Calculated properties

compound; symmetry; system; theory; result
SnPtS4; Imma; neutral Sn-on-Pt antisite, 24-atom cell, from the pure elements; MACE-MPA-0 (machine-learned potential); formation enthalpy -0.2 eV
TaSnSe4; P2/m; -; LDA; V/N 24 Å³/atom
(11-20) C1 Mo1 Ti1 surface; #156; 7.5 Å thick; r²SCAN+rVV10; calculated bandgap energy 0.0 eV
Al10 Mn1 Ta1; #149; neutral v_Al (site 4 of 5), 36-atom supercell, referenced to the pure elements; SevenNet-0 (machine-learned potential); formation enthalpy 0.8 eV